Simulation summary

When the (10-10) surface of Sc2YN3 [P-3m1] (8.5 Å film) is calculated with GGA-PBEsol, the work function is 3.66 eV.
We ran PET-OMat-S+D3(BJ) (machine-learned potential) on AlB$_2$P$_2$As (0 1 0) [Imm2] (3.4 Å film) and found that its specific surface energy is 0.95 J/m^2.
When a neutral Li interstitial in Li [Im-3m] (54-atom cell, from the pure elements) is calculated with TPSS (remark: doubtful: it includes the strain energy of another functional's geometry), the ΔE$_f$ is -0.02 eV.
We ran PET-MAD-S 1.6 (machine-learned potential) on MoReS$_4$ [C2/m] (remark: doubtful: it includes the strain energy of another functional's geometry) and found that its enthalpy of formation is -0.70 eV atom⁻¹.
We ran r²SCAN on a (010)-oriented film of zirconium(IV) oxide (about 8 Å thick) and found that its theoretical energy band gap is 2.55 eV.
When Zr$_2$CSi [Pmc2$_1$] is calculated with GGA-PBEsol, the volume is 14.3 Å³ per atom.
When a (010)-oriented film of IrNiSi$_2$ (about 12 Å thick (on the ordered crystal's own axes), with Pt for the outermost Ir) is calculated with GGA-PBE, the average nearest-neighbour interatomic distance is 2.344 Å, the thickness d from the bottommost to the topmost atom is 10.75 Å and the distance from a substituted site to the nearest host atom in the film is 2.358 Å.
We ran GGA-PBE on the (10-10) surface of WC [P63/mmc] (10.1 Å film) and found that its DOS within ~0.2 eV of E$_F$ is 0.347 states/eV per atom.